DFT results

La$_2$MnO$_6$Sr (space group C2/c, No. 15) was studied in r2SCAN+U, where its computed least direct gap equals 2.68 eV.